Computed values

amorphous phase of In-Ga-Zn-O with 5:1:3 cation stoichiometry, Zn atom (neighbours O at 1.93, 1.96, 1.99 and 2.00 Å; nearest metal Zn at 2.94 Å; 2.61 Å from the defect) at interstitial H (charge +1; as a hydroxyl; nearest metals Zn at 2.6 Å, In at 2.8 Å, Zn at 2.8 Å, In at 2.9 Å and Ga at 3.0 Å)
functional: DFT-r2SCAN
remark: such values missed their lab check; a learned potential made the glass; includes a lasting rearrangement of the glass
quadrupole coupling C_Q of ⁶⁷Zn: 17.0 MHz
field-gradient asymmetry η: 0.79

amorphous phase of In-Ga-Zn-O with 2:1:2 cation stoichiometry, Zn atom (bonded to 4 O; 3.79 Å from the defect) at an O vacancy (charge +2; the missing O was bonded to 2 In and 2 Zn; nearest metals Zn at 1.8 Å, In at 2.3 Å, Zn at 2.9 Å, In at 2.9 Å and Zn at 3.2 Å)
functional: HSE06 on r²SCAN geometries
remark: such values missed their lab check; a learned potential made the glass
quadrupole coupling C_Q of ⁶⁷Zn: 19.4 MHz

amorphous phase of In-Ga-Zn-O with 4:2:3 cation stoichiometry, Zn atom (bonded to 4 O at 1.86 to 2.12 Å), quenched, defect-free, sample ID 4
functional: r²SCAN with semicore states
remark: such values missed their lab check; a learned potential made the glass
quadrupole coupling C_Q of ⁶⁷Zn: -30.2 MHz

InGaZnO$_{4}$ in the amorphous phase, Zn atom (bonded to 5 O; to 6 O without the defect; 3.25 Å from the defect) at interstitial H (charge +1; as a hydroxyl; nearest metals Ga at 2.4 Å, In at 2.6 Å, Ga at 2.8 Å, Ga at 2.9 Å and Zn at 3.0 Å)
functional: HSE06 on r²SCAN geometries
remark: such values missed their lab check; a learned potential made the glass; includes a lasting rearrangement of the glass
quadrupole coupling C_Q of ⁶⁷Zn: 19.9 MHz